Simulation summary

r2SCAN run on monoclinic HfO2 (P21/c), Ni on Hf's site, net spin 2 μB at charge +2 and 1 μB at charge +1 (remark: the same atoms are lower as another defect; one charge would lose its carrier to a band; the host also self-traps holes; such energies were too low in their lab check) finished: vertical optical ionization energy, hole to the valence band, initial charge state +2 = 0.39 eV